DFT results

TiNiAs (No. 194)
functional: PBEsol
minimum optical phonon frequency ω_min at the Γ point (imaginary modes negative): -117.4 cm^-1

Ti8PbGe3 (No. 44), at 5 GPa
functional: PET-MAD-S 1.6 (machine-learned potential)
minimum optical phonon frequency ω_min at the Γ point (imaginary modes negative): 84.65 cm^-1

CuSi2P3 (No. 44), at 12 GPa
functional: r²SCAN
minimum optical phonon frequency ω_min at the Γ point (imaginary modes negative): 71.12 cm^-1
directionally averaged lattice thermal conductivity κL at 300 K: 34.58 W m⁻¹ K⁻¹
isotropic average of the lattice thermal conductivity tensor at 300 K in the absence of isotopic disorder: 35.24 W m⁻¹ K⁻¹

Mg4Hg3S6Se (No. 160), at 1 GPa
functional: r²SCAN
minimum optical phonon frequency ω_min at the Γ point (imaginary modes negative): 13.26 cm^-1

AgCd2AlS4 (No. 121)
functional: PBEsol
minimum optical phonon frequency ω_min at the Γ point (imaginary modes negative): 42.54 cm^-1

Ni5SiAs (No. 123), +1% [001] uniaxial strain, lateral dimensions fixed
functional: r²SCAN
minimum optical phonon frequency ω_min at the Γ point (imaginary modes negative): 145.5 cm^-1

Sc2CdGa (Fm-3m), on the lattice of Sc2ZnGa
functional: MACE-MPA-0 (machine-learned potential)
minimum optical phonon frequency ω_min at the Γ point (imaginary modes negative): 122.9 cm^-1

Sc4As3Te (No. 65)
functional: MACE-MPA-0 (machine-learned potential)
minimum optical phonon frequency ω_min at the Γ point (imaginary modes negative): 80.45 cm^-1

SrIn5 (No. 191), sheared by +1.12% between the [11-20] and [0001] axes
functional: r²SCAN
minimum optical phonon frequency ω_min at the Γ point (imaginary modes negative): 39.23 cm^-1

LaPdZnGe2 (No. 119), (110) biaxial strain, ε∥ = +2%, ε⊥ = 0
functional: r²SCAN
minimum optical phonon frequency ω_min at the Γ point (imaginary modes negative): 21.99 cm^-1

SnSTe (No. 24), -2% strain applied along the [100] axis
functional: HSE06
minimum optical phonon frequency ω_min at the Γ point (imaginary modes negative): 13.86 cm^-1

Tl2Al2SeTe3 (No. 156)
functional: r2SCAN+rVV10
minimum optical phonon frequency ω_min at the Γ point (imaginary modes negative): 15.90 cm^-1

ScCdPt2In2 (No. 115)
functional: PET-OMAD-S (machine-learned potential)
minimum optical phonon frequency ω_min at the Γ point (imaginary modes negative): 68.65 cm^-1

In4Ga3Sb7 (No. 160)
functional: PET-OMAD-S (machine-learned potential)
minimum optical phonon frequency ω_min at the Γ point (imaginary modes negative): 21.76 cm^-1
directionally averaged lattice thermal conductivity κL at 300 K: 7.383 W m⁻¹ K⁻¹
lattice thermal conductivity κ⊥ (normal to c) at 300 K: 7.969 W m⁻¹ K⁻¹
κL along the c axis at 300 K: 6.211 W m⁻¹ K⁻¹
isotropic average of the lattice thermal conductivity tensor at 300 K in the absence of isotopic disorder: 7.435 W m⁻¹ K⁻¹

InAl2SbAs2 (No. 8)
functional: PBEsol
minimum optical phonon frequency ω_min at the Γ point (imaginary modes negative): 57.84 cm^-1
directionally averaged lattice thermal conductivity κL at 300 K: 15.82 W m⁻¹ K⁻¹
isotropic average of the lattice thermal conductivity tensor at 300 K in the absence of isotopic disorder: 15.90 W m⁻¹ K⁻¹

SrSi2 (No. 166)
functional: PBEsol
minimum optical phonon frequency ω_min at the Γ point (imaginary modes negative): 93.58 cm^-1
phonon-limited basal-plane resistivity at 300 K: 24.04 uOhm cm
c-axis electron-phonon resistivity at 300 K: 32.95 uOhm cm
λep: 0.205
electron mean free path (EMFP) at 300 K: 16.09 nm

Mg2Hg2ZnS5 (No. 160), under biaxial strain of -0.75% in the (11-20) plane
functional: HSE06
minimum optical phonon frequency ω_min at the Γ point (imaginary modes negative): 23.61 cm^-1

ordered Sn0.375Si0.625 (No. 160)
functional: PBEsol
minimum optical phonon frequency ω_min at the Γ point (imaginary modes negative): 46.33 cm^-1

Al3W2V (P4/mmm)
functional: r²SCAN
minimum optical phonon frequency ω_min at the Γ point (imaginary modes negative): 107.7 cm^-1

Ru3Ge2 (P-3m1)
functional: PBEsol
minimum optical phonon frequency ω_min at the Γ point (imaginary modes negative): 86.13 cm^-1
phonon-limited basal-plane resistivity at 300 K: 29.92 uOhm cm
c-axis electron-phonon resistivity at 300 K: 42.55 uOhm cm
λep: 1.100
electron mean free path (EMFP) at 300 K: 1.907 nm

YPt3P (No. 107)
functional: MACE-MPA-0 (machine-learned potential)
minimum optical phonon frequency ω_min at the Γ point (imaginary modes negative): 79.50 cm^-1

MoPt2 (No. 71), under biaxial strain of +1.6% in the (100) plane
functional: PET-OMat-S (machine-learned potential)
minimum optical phonon frequency ω_min at the Γ point (imaginary modes negative): 93.84 cm^-1

Sr2CdAsSb (No. 36), under biaxial strain of +0.5% in the (010) plane
functional: HSE06
minimum optical phonon frequency ω_min at the Γ point (imaginary modes negative): 51.56 cm^-1

Sc2TiS4 (No. 65)
functional: MACE-MPA-0 (machine-learned potential)
minimum optical phonon frequency ω_min at the Γ point (imaginary modes negative): 91.82 cm^-1